F-43m InSb host with germanium incorporated at 1.56% of the antimony lattice positions (2.3×10²⁰ cm⁻³), regular array of uncharged dopant atoms, r2SCAN+rVV10-optimized cell of the undoped host, spin-orbit effects omitted
functional: r²SCAN
remark: the same calculation in HSE06 missed its lab check
calculated change in the band gap (undoped host with as many holes in jellium): 0.002 eV
rise of the absorption edge (undoped host with as many holes in jellium): 0.259 eV
optical effective mass (undoped host with as many holes in jellium): 0.365 m_e
unscreened plasma energy (undoped host with as many holes in jellium): 0.922 eV

rutile GeO2 (P42/mnm) containing 1.5×10²¹ cm⁻³ substitutional F on O sites (2.08% site fraction), neutral dopants in a periodic supercell, undoped r2SCAN lattice parameters, without SOC
functional: HSE06 on r2SCAN geometries
remark: this method missed its lab check
calculated change in the band gap (undoped host with as many electrons in jellium): -0.132 eV
rise of the absorption edge (undoped host with as many electrons in jellium): 1.462 eV
optical effective mass (undoped host with as many electrons in jellium): 0.455 m_e
unscreened plasma energy (undoped host with as many electrons in jellium): 2.13 eV

heavily bromine-doped SnO2 (P42/mnm) with 1.04% oxygen-site substitution (5.7×10²⁰ cm⁻³), periodic dopants (q = 0, site sym. mm2), undoped r2SCAN cell, w/o SOC
functional: TASK on r2SCAN geometries
remark: the same calculation in HSE06 missed its lab check; another form is close in energy, and other methods may prefer it
calculated change in the band gap (undoped host with as many electrons in jellium): -0.010 eV
rise of the absorption edge (undoped host with as many electrons in jellium): 0.949 eV
optical effective mass (undoped host with as many electrons in jellium): 0.357 m_e
unscreened plasma energy (undoped host with as many electrons in jellium): 1.49 eV

wurtzite CdSe (P63mc) with Cl on 1.39% of the Se sites (2.4×10²⁰ cm⁻³), periodic array of neutral dopants, at the undoped r2SCAN+rVV10 lattice, no spin-orbit coupling
functional: LAK on r2SCAN geometries
remark: the same calculation in HSE06 missed its lab check
calculated change in the band gap (undoped host with as many electrons in jellium): -0.001 eV
rise of the absorption edge (undoped host with as many electrons in jellium): 0.828 eV
optical effective mass (undoped host with as many electrons in jellium): 0.269 m_e
unscreened plasma energy (undoped host with as many electrons in jellium): 1.12 eV

InGaZnO4:Re (R3m, 11.1% substitution on the Zn site, [Re] = 1.4×10²¹ cm⁻³), crystal with Ga and Zn in different layers, neutral dopants repeated periodically, lattice constants of the undoped crystal (r2SCAN), site symmetry 1, SOC excluded
functional: r²SCAN
remark: the same calculation in HSE06 missed its lab check; another form is close in energy, and other methods may prefer it
calculated change in the band gap (undoped host with as many electrons in jellium): -0.002 eV
rise of the absorption edge (undoped host with as many electrons in jellium): 1.354 eV
optical effective mass (undoped host with as many electrons in jellium): 0.465 m_e
unscreened plasma energy (undoped host with as many electrons in jellium): 2.01 eV

cubic SrTiO3 (Pm-3m) with W at 3.7% of the Ti positions and a dopant density of 6.2 × 10²⁰ /cm³, neutral dopants in a periodic supercell, undoped r2SCAN lattice parameters, without SOC
functional: LAK on r2SCAN geometries
remark: the same calculation in HSE06 missed its lab check
calculated change in the band gap (undoped host with as many electrons in jellium): 0.106 eV
optical effective mass (undoped host with as many electrons in jellium): 0.777 m_e
unscreened plasma energy (undoped host with as many electrons in jellium): 1.49 eV

crystalline GaAlAs2 (P-4m2) with 3.4×10²⁰ cm⁻³ of Si impurities at 1.56% As-site occupancy, chemically ordered alloy, periodic neutral impurities, r2SCAN lattice of the undoped host, spin-orbit coupling neglected
functional: TASK on r2SCAN geometries
remark: the same calculation in HSE06 missed its lab check
calculated change in the band gap (undoped host with as many holes in jellium): 0.007 eV
optical effective mass (undoped host with as many holes in jellium): 0.465 m_e
unscreened plasma energy (undoped host with as many holes in jellium): 1.01 eV

3C polytype of SiC (F-43m) with selenium substituting for 6.25% of the carbon at a dopant density of 3.0×10²¹ cm⁻³, neutral dopants in a periodic supercell, undoped r2SCAN lattice parameters, without SOC
functional: LAK on r2SCAN geometries
remark: the same calculation in HSE06 missed its lab check
calculated change in the band gap (undoped host with as many electrons in jellium): -0.204 eV
optical effective mass (undoped host with as many electrons in jellium): 0.457 m_e
unscreened plasma energy (undoped host with as many electrons in jellium): 4.27 eV

cubic ZnS (F-43m) with Cl at 3.12% of the S positions and a dopant density of 8.0 × 10²⁰ /cm³, neutral dopants in a periodic supercell, undoped r2SCAN lattice parameters, without SOC
functional: LAK on r2SCAN geometries
remark: the same calculation in HSE06 missed its lab check
calculated change in the band gap (undoped host with as many electrons in jellium): -0.001 eV

germanium-doped c-BN (F-43m) (Ge on 1.56% of B sites, 1.3×10²¹ Ge atoms per cm³), neutral dopants in a periodic supercell, undoped r2SCAN lattice parameters, without SOC
functional: TASK on r2SCAN geometries
remark: the same calculation in HSE06 missed its lab check
calculated change in the band gap (undoped host with as many electrons in jellium): -0.031 eV
optical effective mass (undoped host with as many electrons in jellium): 0.396 m_e
unscreened plasma energy (undoped host with as many electrons in jellium): 2.15 eV

anatase TiO2 (I41/amd) doped with H on 0.781% of the O sites (4.6×10²⁰ cm⁻³), neutral dopants in a periodic supercell, undoped r2SCAN lattice parameters, without SOC
functional: r²SCAN
remark: the same calculation in HSE06 missed its lab check
calculated change in the band gap (undoped host with as many electrons in jellium): 0.021 eV
optical effective mass (undoped host with as many electrons in jellium): 0.773 m_e
unscreened plasma energy (undoped host with as many electrons in jellium): 0.903 eV

ZnSe (F-43m) with Ga on 1.56% of the Zn sites (3.4×10²⁰ cm⁻³), periodic array of neutral dopants, at the undoped r2SCAN lattice, no spin-orbit coupling
functional: r²SCAN
remark: the same calculation in HSE06 missed its lab check
calculated change in the band gap (undoped host with as many electrons in jellium): -0.008 eV
rise of the absorption edge (undoped host with as many electrons in jellium): 0.947 eV
optical effective mass (undoped host with as many electrons in jellium): 0.300 m_e
unscreened plasma energy (undoped host with as many electrons in jellium): 1.26 eV

BAs (F-43m) with Sn on 6.25% of the B sites (2.3×10²¹ cm⁻³), periodic array of neutral dopants, at the undoped r2SCAN lattice, no spin-orbit coupling
functional: HSE06 on r2SCAN geometries
remark: this method missed its lab check
calculated change in the band gap (undoped host with as many electrons in jellium): -0.066 eV
optical effective mass (undoped host with as many electrons in jellium): 0.386 m_e
unscreened plasma energy (undoped host with as many electrons in jellium): 2.86 eV

InSb (F-43m) with Si on 1.56% of the Sb sites (2.3×10²⁰ cm⁻³), periodic array of neutral dopants, at the undoped r2SCAN+rVV10 lattice, no spin-orbit coupling
functional: r²SCAN
remark: the same calculation in HSE06 missed its lab check
calculated change in the band gap (undoped host with as many holes in jellium): 0.002 eV
rise of the absorption edge (undoped host with as many holes in jellium): 0.259 eV
optical effective mass (undoped host with as many holes in jellium): 0.365 m_e
unscreened plasma energy (undoped host with as many holes in jellium): 0.922 eV

F-43m AlP host with tellurium incorporated at 3.12% of the phosphorus lattice positions (7.6×10²⁰ cm⁻³), neutral dopants in a periodic supercell, undoped r2SCAN lattice parameters, without SOC
functional: TASK on r2SCAN geometries
remark: the same calculation in HSE06 missed its lab check
calculated change in the band gap (undoped host with as many electrons in jellium): -0.049 eV
optical effective mass (undoped host with as many electrons in jellium): 0.400 m_e
unscreened plasma energy (undoped host with as many electrons in jellium): 1.62 eV

hexagonal 2H-WS2 (P63/mmc) with S sites 1% occupied by Sb (3.7×10²⁰ dopants/cm³), layered crystal in bulk form, neutral dopant superlattice, r2SCAN+rVV10 cell parameters of the undoped host, SOC excluded
functional: LAK on r2SCAN+rVV10 geometries
remark: the same calculation in HSE06 missed its lab check
calculated change in the band gap (undoped host with as many holes in jellium): 0.002 eV
optical effective mass (undoped host with as many holes in jellium): 0.693 m_e
unscreened plasma energy (undoped host with as many holes in jellium): 0.856 eV

As-doped ZnO (P63mc, 2.78% of Zn sites substituted, 1.2×10²¹ cm⁻³), periodic array of neutral dopants, undoped r2SCAN lattice, site symmetry m, no SOC
functional: HSE06 on r2SCAN geometries
remark: this method missed its lab check; another form is close in energy, and other methods may prefer it
calculated change in the band gap (undoped host with as many electrons in jellium): -0.136 eV
rise of the absorption edge (undoped host with as many electrons in jellium): 1.223 eV
optical effective mass (undoped host with as many electrons in jellium): 0.437 m_e
unscreened plasma energy (undoped host with as many electrons in jellium): 1.93 eV

heavily phosphorus-doped SnO2 (P42/mnm) with 2.08% tin-site substitution (5.7×10²⁰ cm⁻³), neutral dopants in a periodic supercell, undoped r2SCAN lattice parameters, without SOC
functional: LAK on r2SCAN geometries
remark: the same calculation in HSE06 missed its lab check
calculated change in the band gap (undoped host with as many electrons in jellium): -0.001 eV
rise of the absorption edge (undoped host with as many electrons in jellium): 0.991 eV
optical effective mass (undoped host with as many electrons in jellium): 0.350 m_e
unscreened plasma energy (undoped host with as many electrons in jellium): 1.50 eV

BAs (F-43m) with Sn on 1.56% of the B sites (5.7×10²⁰ cm⁻³), periodic array of neutral dopants, at the undoped r2SCAN lattice, no spin-orbit coupling
functional: HSE06 on r2SCAN geometries
remark: this method missed its lab check
calculated change in the band gap (undoped host with as many electrons in jellium): -0.019 eV
optical effective mass (undoped host with as many electrons in jellium): 0.323 m_e
unscreened plasma energy (undoped host with as many electrons in jellium): 1.56 eV